Computed values

We ran PBEsol on CsRb2InCl6 (R3) and found that its total (electronic + ionic) dielectric constant is 6.
We ran r²SCAN on RbKBaSnI6 (R3) and found that its total (electronic + ionic) dielectric constant is 10.
When Ca2V2O7 (calcium vanadium oxide) (C2/m) is calculated with PBEsol, the total (electronic + ionic) dielectric constant is 10.
We ran PBEsol on Mg2Ge2PN3 (C2) and found that its total (electronic + ionic) dielectric constant is 12.
When CuCNS (P63mc) (+3.6% shear strain between [0001] and [1-100]) is calculated with PBEsol, the total (electronic + ionic) dielectric constant is 6.
We ran r²SCAN on Sc2BaSnO6 (R3) and found that its total (electronic + ionic) dielectric constant is 16.
When CdGa2S4 (cadmium gallium sulfide) (P-42m) is calculated with r²SCAN, the total (electronic + ionic) dielectric constant is 9. In the lab, CdGa2S4 (I-4) shows a static permittivity of 9.6 (along c, 300 K).
When SnSi3S8 (P-4) is calculated with PBEsol, the total (electronic + ionic) dielectric constant is 9.
When SnO2 (tin oxide) (P3221) is calculated with r2SCAN+D3(BJ)-ATM, the total (electronic + ionic) dielectric constant is 8. In experiments on SnO2 (cassiterite, P42/mnm), the static permittivity is 14 (natural mineral grains).
When ZnGa4P4S (R3m) (+1.5% biaxial strain parallel to (11-20), zero out-of-plane strain) is calculated with PBEsol, the total (electronic + ionic) dielectric constant is 13.
When BaBiAsB2O7 (R3) is calculated with r²SCAN, the total (electronic + ionic) dielectric constant is 12.
When AlGa3O4 (aluminum gallium oxide) (P1) is calculated with r²SCAN, the total (electronic + ionic) dielectric constant is 7.
We ran PBEsol on RbSiH2 (C2) (+2% biaxial strain in the (100) plane, other dimensions held) and found that its total (electronic + ionic) dielectric constant is 6.
When Sr6Al4As5P3 (P1) is calculated with r²SCAN, the total (electronic + ionic) dielectric constant is 15.
When LuRhF6 (lutetium rhodium fluoride) (R-3) is calculated with r²SCAN, the total (electronic + ionic) dielectric constant is 6.
We ran r²SCAN on brownmillerite Ba2In2O5 and found that its total (electronic + ionic) dielectric constant is 14.
When CdZn2S2Se (Imm2) is calculated with r2SCAN+D4, the total (electronic + ionic) dielectric constant is 9.
When Cs2Al2Se3S (Pm) is calculated with PBEsol, the total (electronic + ionic) dielectric constant is 8.
When CaSb2SnO6 (R3) is calculated with PBEsol, the total (electronic + ionic) dielectric constant is 10.
We ran PBEsol on Sr5Se4Te (Immm) (under uniaxial strain of +1.2% in the [001] direction) and found that its total (electronic + ionic) dielectric constant is 12.
When Cu3PS4 (Pmn21) is calculated with PBEsol (remark: doubtful), the total (electronic + ionic) dielectric constant is 11.
When TlZnInI2Br4 (C2) is calculated with r2SCAN+D3(BJ)-ATM, the total (electronic + ionic) dielectric constant is 12.
We ran PBEsol on delafossite CuGaO2 (R-3m) (under uniaxial strain of -0.8% in the [0001] direction) and found that its total (electronic + ionic) dielectric constant is 10.
We ran PBEsol on Rb5K3S4 (rubidium potassium sulfide) (Pm) and found that its total (electronic + ionic) dielectric constant is 9.
When Li2HgSiS3Se (Cm) is calculated with r2SCAN+D3(BJ)-ATM, the total (electronic + ionic) dielectric constant is 10.
When Co4P4SeS3 (R3) is calculated with r²SCAN, the total (electronic + ionic) dielectric constant is 21.
We ran r2SCAN+D3(BJ) on ZnBeSe2 (zinc beryllium selenide) (I-42d) and found that its total (electronic + ionic) dielectric constant is 9.
When CsCl-type KH (Pm-3m) is calculated with PBEsol, the total (electronic + ionic) dielectric constant is 11.
When TiSiC2 (R3m) is calculated with r2SCAN+D3(BJ), the total (electronic + ionic) dielectric constant is 18.
We ran PBEsol on Mg2Cd3S4Se (Imm2) (+0.75% biaxial strain in the (001) plane) and found that its total (electronic + ionic) dielectric constant is 9.
We ran r2SCAN+D3(BJ)-ATM on SrPdBi2O6 (strontium palladium bismuth oxide) (R3) and found that its total (electronic + ionic) dielectric constant is 46.
We ran PBEsol on K2AlH5 (potassium aluminum hydride) (P4/mmm) and found that its total (electronic + ionic) dielectric constant is 7.